Computed values

[DFT (PBE)] V2HfTa2C5 (Immm), (010) surface, 6.6 Å film (remark: doubtful: it includes the strain energy of another functional's geometry): surface energy = 1.37 J/m²
[PET-OMat-S (machine-learned potential)] CdZnO2 (Pmn21), (010) surface, 18.3 Å film: surface energy = 1.91 J/m²
[DFT-LDA] t-zirconium oxide (100), 8.9 Å slab: surface energy = 1.74 J/m² [expt.: ZrO2 (tetragonal, P42/nmc): mean surface energy 0.9 J/m² (nanostructure, surface enthalpy, nanocrystalline samples, area from XRD crystallite size, oxide melt solution calorimetry)]
[MACE-MPA-0 (machine-learned potential)] GaVC2 (10-10) (#186), 5.7 Å slab: surface energy = 1.11 J/m²
[RPBE] ordered Mg0.75Zn0.25S (110) (#123), 12.7 Å slab (remark: doubtful: it includes the strain energy of another functional's geometry): surface energy = 0.26 J/m²
[PET-MAD-S 1.6 (machine-learned potential)] Ga2AlNAs2 (100) (#119), 3.7 Å slab: surface energy = 0.51 J/m²
[PW91] InSb (indium(III) antimonide), (110) face, 4.7 Å slab (remark: doubtful: it includes the strain energy of another functional's geometry): surface energy = 0.33 J/m²
[WC] ferroelectric LiNbO3 (R3c), (11-20) surface, 10.3 Å film (remark: doubtful: it includes the strain energy of another functional's geometry): surface energy = 1.21 J/m²
[DFT (PBE)] GdCuAs2 (100) (#129), 7.9 Å slab: surface energy = 1.00 J/m²
[r2SCAN+D3(BJ)] CrB-type calcium monosilicide (001), 3.9 Å slab (remark: doubtful: it includes the strain energy of another functional's geometry): surface energy = 1.04 J/m²
[RPBE] TiSi (titanium monosilicide) (#65), (100) face, 7.3 Å slab (remark: doubtful: it includes the strain energy of another functional's geometry): surface energy = 1.38 J/m²
[SevenNet-l3i5 (machine-learned potential)] MgTa2O6 (P42/mnm), (001) surface, 13.8 Å film: surface energy = 1.94 J/m²
[DFT (PBE)] hexagonal WSi2 (P6422), (0001) surface, 6.6 Å film: surface energy = 1.98 J/m²
[DFT-LDA] hafnon (hafnium orthosilicate), (110) face, 9.3 Å slab: surface energy = 1.78 J/m²
[CHGNet 0.3.0 (machine-learned potential)] Lu (P63/mmc), (0001) surface, 16.1 Å film: surface energy = 0.69 J/m²
[DFT (PBEsol)] C49 titanium disilicide (001) (#63), 8.9 Å slab: surface energy = 1.83 J/m²